Simulation summary

1. HfTi₂SiO₈ in Cmm2, at 1.5 GPa: PBEsol V/N 10.1 Å³ per atom
2. CrGeF6 in R-3: LDA (remark: doubtful: it includes the strain energy of another functional's geometry) formation energy from the elements -2.50 eV/atom
3. Cd₂Hg₂SeTe₃ in P3m1: PET-OMat-S (machine-learned potential) lowest optical phonon frequency at Γ (imaginary shown as negative) 19.20 cm-1
4. ordered IrGa₀.₂Al₀.₈ in P4/mmm: r2SCAN calculated band gap 0.00 eV
5. LaLu3O6 in Pmn21: SevenNet-0 (machine-learned potential) V/N 12.9 Å³ per atom
6. ZrV2S4Se2 in P-3m1: HISS maximum spin magnetic moment on a single atom 1.757 Bohr magnetons
7. In₇P₂As₅ in R3m: LDA (remark: doubtful: it includes the strain energy of another functional's geometry) formation energy from the elements -0.19 eV/atom
8. HfTiSi in P4/nmm, +2.4% uniaxial strain along [110], other dimensions held: HSE06 (remark: without LO-TO splitting) top zone-centre optical mode 356 cm-1